α-cristobalite SiO2(101) with 4.9 single silanols per nm², Ta atom (in C10H29N4Ta; bonded to 4 N, and to O of the surface) of reacted Ta(NtBu)(NMe2)3 (turned into C10H29N4Ta (with H2 from the slab, on O)), coverage 0.61 per nm² | HSE06 ΔSCF on r2SCAN+rVV10 geometries (remark: not checked against measurements; other products may be lower; less sure for a transition metal in a compound) | core-level Ta 4f7/2 binding-energy shift (relative to Ta bonded to 4 N in gaseous Ta(NtBu)(NMe2)3) 1.53 eV
gaseous tantalum pentabromide (TaBr5), Ta atom (bonded to 5 Br), isolated gas-phase molecule | RPBE ΔSCF on r2SCAN+rVV10 geometries (remark: its lab check passed, but lacked some of these elements; less sure for a transition metal in a compound) | ΔE_B(Ta 4f7/2) relative to Ta bound to 5 Cl in TaCl5(g) -0.72 eV
bare, distorted (100) surface of cubic TaN, surface Ta atom (bonded to 5 N, and to F of the adsorbate; 0.5 Å below the adsorbate-free surface's top heavy atom; one of 3 alike) beside reacted hexafluorobutadiene (split into C4F2 (on N and Ta) and 4 × F (on Ta)), adsorption density 0.65 nm⁻² | r2SCAN ΔSCF on r2SCAN+rVV10 geometries (remark: its lab check passed, but had no case like this; the thin slab distorts; the surface is metastable, as it has a lower form; the slab is probably too thin, so it may be 0.4 eV off; other products may be lower) | Ta 4f7/2 BE shift from the substrate signal 0.24 eV | Ta 4f7/2 initial-state shift vs. the substrate line 0.08 eV | core-hole screening contribution to the Ta 4f7/2 BE shift relative to the substrate signal 0.16 eV